PBE0-D3(BJ) gives the gas-phase reaction Ga(Me-amd) + H2O → Ga(OH) + HMe-amd (Me-amd: N,N'-dimethylacetamidinato) (remark: not checked against measurements; the saddle lies below the separated products; the reactants first form a complex; the barrier from the reactants' complex may be much higher) an activation enthalpy at 298 K (one step, from separated reactants) of -25.3 kJ/mol and an activation entropy at 298 K and 1 bar (one step, from separated reactants) of -166 J/(mol K).
ωB97M(2)//PBE0-D3(BJ) predicts that the gas-phase reaction SbH2(OSiMe3) → SbH + SiMe3(OH) (remark: not checked against measurements; the products need a change of spin) has an activation enthalpy at 298 K (one step) of 203.9 kJ/mol.
CCSD(T)//PBE0-D3(BJ) gives the gas-phase reaction PH2(NEt2) → PH2(NHEt) + C2H4 (remark: not checked against measurements) an activation enthalpy at 298 K (one step) of 283.4 kJ/mol.
r2SCAN-D4//ωB97X-D3(BJ) gives the gas-phase abstraction SiBr4 + SiH3 → SiBr3 + SiH3Br (remark: the same calculation in ωB97M-V missed its lab check on activation energies) an activation enthalpy at 298 K (from separated reactants, doublet path) of 13.4 kJ/mol.
PBE0-D3(BJ)//ωB97X-D3(BJ) (ωB97X-V for some structures) predicts that the gas-phase protolysis Ru(C2H5)Cp(CO)2 + HCl → Ru(C2H5)Cl(CO)2 + CpH (remark: the same calculation in ωB97M-V missed its lab check on activation energies; part of the path wasn't followed, so the barrier may be higher; a lower saddle may exist) has an activation enthalpy at 298 K (from separated reactants, singlet path) of 109.5 kJ/mol.
RPBE//PBE0-D3(BJ) gives the gas-phase reaction Rh(EtCp)(chd) → Rh(cyclo[CH2CHCHCHCHCH]) + EtCpH (EtCpH: 1-ethylcyclopentadiene, chd: 1,3-cyclohexadiene) (remark: the same calculation in ωB97M-V missed its lab check on main-group barriers; the saddle lies below the separated products) an activation enthalpy at 298 K (one step) of 248.1 kJ/mol.
rev-vdW-DF2//PBE0-D3(BJ) gives the gas-phase reaction Al(CH3CH(CH2)CH3)2(hfac) → AlH(CH3CH(CH2)CH3)(hfac) + CH3C(CH2)CH3 (hfac: hexafluoroacetylacetonate) (remark: the same calculation in ωB97M-V missed its lab check on main-group barriers) an activation enthalpy at 298 K (one step) of 160.0 kJ/mol.
ωB97M-V//PBE0-D3(BJ) gives the gas-phase reaction TiCl3(NMe2) → TiHCl3 + MeN=CH2 (remark: not checked against measurements; the saddle lies below the separated products) an activation enthalpy at 298 K (one step) of 208.0 kJ/mol, a Gibbs energy of activation at 298 K and 1 bar (one step) of 210 kJ/mol, a Gibbs energy of activation at 500 K and 1 bar (one step) of 211 kJ/mol and a Gibbs energy of activation at 700 K and 1 bar (one step) of 212 kJ/mol.
PW6B95-D3(BJ)//ωB97X-D3(BJ) predicts that the gas-phase silylation Ta((CH3)3CN)(N(CH3)2)3 + SiH4 → Ta((CH3)3CN)(N(CH3)2)2(SiH3) + HN(CH3)2 (remark: not checked against measurements) has an activation enthalpy at 298 K (from separated reactants, singlet path) of 119.6 kJ/mol.
r2SCAN-D4//ωB97X-D3(BJ) predicts that the protolytic cleavage of a ligand from Al(CH3)3 by HN(CH3)2 yielding Al(N(CH3)2)(CH3)2 and CH4 in the gas phase (remark: the same calculation in ωB97M-V missed its lab check on activation energies) has an activation enthalpy at 298 K (from separated reactants, singlet path) of -11.7 kJ/mol.
r2SCAN+rVV10//PBE0-D3(BJ) gives the gas-phase reaction CH3CH(CH3)NCHCH3 → CH3CHCH2 + CH3CHNH (remark: the same calculation in ωB97M-V missed its lab check on main-group barriers) an activation enthalpy at 298 K (one step) of 249.4 kJ/mol.
CCSD(T)//PBE0-D3(BJ) gives the gas-phase reaction SiMe3(NMe2) + H2O → SiMe2(NMe2)(OH) + CH4 (remark: not checked against measurements; the barrier from the reactants' complex may be much higher) an activation enthalpy at 298 K (one step, from separated reactants) of 188.8 kJ/mol.